Calculated properties

formula & case & functional & remark & effective correlation energy U_eff at charge state +2 [eV] & effective correlation energy U_eff at charge state +1 [eV] & effective correlation energy U_eff at charge state 0 [eV] \\
\hline
single nitrogen vacancy near the interface of fully strained Al0.5Ga0.5N on (0001)-oriented GaN & 1.6 Å into the GaN from interface 1 (Ga-face (0001) GaN against Al0.5Ga0.5N), site bonded to 4 Ga & HSE06 & one site in one model; this method missed its lab check & -0.08 & 2.70 & 0.07 \\